Calculations on the Zn-In-Sn compound ZnIn2Sn [P4/mmm, tetragonal] with DFT-r2SCAN yield a mean Bader charge (Zn) of -0.02 e, a mean Bader charge (In) of 0.07 e and a mean Bader charge (Sn) of -0.13 e.